First-principles data

## Ti3WCo2 [P4/mmm], (101) surface, 11.5 Å film
DFT-PBEsol results
electron work function: 4.1 eV

## V3WCr [C2/m], (001) surface, 11.7 Å film
r2SCAN+rVV10 results
electron work function: 3.9 eV

## ordered W₀.₇₅Mo₀.₂₅C, (100) slab, about 7 Å thick ({11-20} on the underlying hexagonal axes), with Cr for the outermost Mo
DFT (LDA) results
remark: doubtful
electron work function: 4.5 eV

## Pd₄Rh [R3̄m, #166], (101̄1)-oriented surface, 7.1 Å film
GAM results
electron work function: 4.8 eV

## Ta₂Hf₂S₃Se₅ [Pm, #6], 2D sheet, 2 layers
r2SCAN+D3(BJ) results
remark: doubtful
electron work function: 5.3 eV

## Mg3PtAu2 [P4/mmm], (110) surface, 9.0 Å film
DFT-r2SCAN results
electron work function: 4.1 eV

## InPd₂Sb [P2₁/c, #14], (010)-oriented surface, 9.4 Å film
DFT-r2SCAN results
electron work function: 4.4 eV

## Sn₆Ni₄Ca [I4̄2m, #121], (100)-oriented surface, 10.1 Å film
DFT-PBEsol results
electron work function: 4.3 eV